Simulation summary

GeSi11 in P3m1 was studied in LDA, where its hole conductivity effective mass (directional harmonic mean) equals 0.241 m_e.
YScInN3 in Imm2 was studied in optB88-vdW (remark: doubtful), where its hole conductivity effective mass (directional harmonic mean) equals 0.632 m_e.
Within GGA-PBEsol, BaMnO3 in R3m (+3% (0001) biaxial strain) (remark: doubtful) is found to have a hole conductivity effective mass (directional harmonic mean) of 3.551 m_e.
Within GGA-PBEsol, ZrTi2GeO8 in P2 (+3% [010] uniaxial strain) (remark: doubtful) is found to have a hole conductivity effective mass (directional harmonic mean) of 3.354 m_e.
YAlO3 in R32 (-1% [0001] uniaxial strain) was studied in LDA (remark: doubtful), where its hole conductivity effective mass (directional harmonic mean) equals 1.703 m_e.
Within LDA, HfTiO4 in Pmn21 (remark: doubtful) is found to have a hole conductivity effective mass (directional harmonic mean) of 3.863 m_e.
Within GGA-PBEsol, Cd2Zn2S3Se in P3m1 is found to have a hole conductivity effective mass (directional harmonic mean) of 0.307 m_e.
Al3B3As4P2 in Amm2 was studied in PBE+D3(BJ) (remark: doubtful: the gap is so narrow that the bands may be inverted), where its hole conductivity effective mass (directional harmonic mean) equals 0.526 m_e.
quartz (SiO2) in P3221 was studied in GGA-PBE (remark: doubtful), where its hole conductivity effective mass (directional harmonic mean) equals 3.247 m_e.
Within vdW-DF-C09, WMoS4 in R3m (+1% [11-20] uniaxial strain) is found to have a hole conductivity effective mass (directional harmonic mean) of 0.616 m_e.
BaSrHfTiO6 in P4/mmm was studied in GGA-PBEsol (remark: doubtful), where its hole conductivity effective mass (directional harmonic mean) equals 1.258 m_e.
AuAlF4 in Cmmm was studied in LDA (remark: doubtful), where its hole conductivity effective mass (directional harmonic mean) equals 1.775 m_e.
Within GGA-PBEsol, Al2PAs in P3m1 (-4.5% (11-20) biaxial strain) is found to have a hole conductivity effective mass (directional harmonic mean) of 0.393 m_e, a total energy per atom referenced to zero strain of 41.00 meV atom⁻¹ and a half-trace of the in-plane stress tensor (compression negative) of -6.360 GPa.
Sc2InAlGaN5 in Cm (+3% (001) biaxial strain) was studied in GGA-PBE, where its hole conductivity effective mass (directional harmonic mean) equals 0.754 m_e, its total energy per atom referenced to zero strain equals 21.04 meV atom⁻¹ and its half-trace of the in-plane stress tensor (compression negative) equals 9.637 GPa.
Within GGA-PBE, Ta2O5 in Pmmn is found to have a hole conductivity effective mass (directional harmonic mean) of 2.117 m_e.
Ca2TiSnO6 in Pmm2 was studied in GGA-PBE, where its hole conductivity effective mass (directional harmonic mean) equals 1.626 m_e.
TiSiC2 in P63mc was studied in GGA-PBEsol (remark: doubtful), where its hole conductivity effective mass (directional harmonic mean) equals 1.563 m_e.
Within GGA-PBE, Ge9Si5 in R3m is found to have a hole conductivity effective mass (directional harmonic mean) of 0.093 m_e.
Tl2As2TiS6 in P-3 was studied in GLLB-SC, where its hole conductivity effective mass (directional harmonic mean) equals 0.583 m_e.
Within GGA-PBEsol, ZrGeSi2O8 in I-4 (+1.5% biaxial strain in the (001) plane, other dimensions held) (remark: doubtful) is found to have a hole conductivity effective mass (directional harmonic mean) of 1.255 m_e.
Within GGA-PBE, AlGa3P4 in P-43m (-1.2% biaxial strain in the (001) plane) is found to have a hole conductivity effective mass (directional harmonic mean) of 0.240 m_e, a total energy per atom referenced to zero strain of 2.572 meV atom⁻¹ and a half-trace of the in-plane stress tensor (compression negative) of -1.607 GPa.
Within PBE+D4, NaBiO2 in C2/c (+1.5% uniaxial strain along [001], other dimensions held) is found to have a hole conductivity effective mass (directional harmonic mean) of 0.463 m_e, a total energy per atom referenced to zero strain of 1.499 meV atom⁻¹ and a uniaxial stress (tension positive) of 2.034 GPa.
YLaSiGeO7 in P1 (+3.6% (010) biaxial strain, out-of-plane dimension fixed) was studied in r²SCAN (remark: doubtful), where its hole conductivity effective mass (directional harmonic mean) equals 2.816 m_e.
WMo3Se8 in Pmm2 (+1.5% (010) biaxial strain, out-of-plane dimension fixed) was studied in GFN1-xTB (tight binding) (remark: doubtful: it relaxed to a cell whose proportions differ from the given one's by over 8%), where its hole conductivity effective mass (directional harmonic mean) equals 0.937 m_e, its total energy per atom referenced to zero strain equals 4.334 meV atom⁻¹ and its half-trace of the in-plane stress tensor (compression negative) equals 2.327 GPa.
Within PBE+D3, Si2N2O in Cmc21 (+3% (100) biaxial strain, out-of-plane dimension fixed) is found to have a hole conductivity effective mass (directional harmonic mean) of 2.211 m_e.
Within r²SCAN+D3(BJ), MgSc2GeO6 in P21/c (at 15 GPa) is found to have a hole conductivity effective mass (directional harmonic mean) of 1.226 m_e.
CdZnSe2 in P3m1 was studied in PBEsol+D3, where its hole conductivity effective mass (directional harmonic mean) equals 0.243 m_e.
Within GGA-PBE, SrSnO2 in P21/m is found to have a hole conductivity effective mass (directional harmonic mean) of 2.837 m_e.
CdS in P63mc was studied in GGA-PBE, where its hole conductivity effective mass (directional harmonic mean) equals 0.308 m_e. As measured, CdS (wurtzite, P63mc) has a hole mass of 0.8 m_e.
Within GLLB-SC, cubic CaTiO3 in Pm-3m (remark: doubtful) is found to have a hole conductivity effective mass (directional harmonic mean) of 1.399 m_e.
Within GGA-PBEsol, In2GaYN4 in Pm (at 1.5 GPa) is found to have a hole conductivity effective mass (directional harmonic mean) of 1.879 m_e.
Within LDA, Ga5AlN6 in R3 is found to have a hole conductivity effective mass (directional harmonic mean) of 0.480 m_e.